Al/AlN(10-10) metal-semiconductor junction; r²SCAN; interfacial energy σ: 1.74 J/m²
Nb5Si3/Si(100) metal-semiconductor junction, with Ba segregation; r²SCAN; interfacial energy σ: 1.28 J/m²
WC/AlN(0001) metal-semiconductor junction; r²SCAN; interfacial energy σ: 3.80 J/m²
RhSn/6H-SiC(000-1) metal-semiconductor junction; r²SCAN; interfacial energy σ: 1.29 J/m²
PtAl2/c-BN(001) metal-semiconductor junction; r²SCAN; interfacial energy σ: 2.41 J/m²
La2Sb/3C-SiC(100) metal-semiconductor junction; r²SCAN; interfacial energy σ: 1.44 J/m²
α-FeSi2/AlN(000-1) metal-semiconductor junction; r²SCAN; interfacial energy σ: 1.67 J/m²
Ir/AlGaAs2(110) metal-semiconductor junction; r²SCAN; interfacial energy σ: 0.85 J/m²
Sr5Si3/Si(100) metal-semiconductor junction, with In segregation; r²SCAN; interfacial energy σ: 0.16 J/m²
HfRh3/β-Ga2O3(100) metal-semiconductor junction; r²SCAN; interfacial energy σ: 0.23 J/m²
Er3Si5/Si(111) metal-semiconductor junction; r²SCAN; interfacial energy σ: 0.36 J/m²
ScPt3/AlGaAs2(001) metal-semiconductor junction; r²SCAN; interfacial energy σ: 0.38 J/m²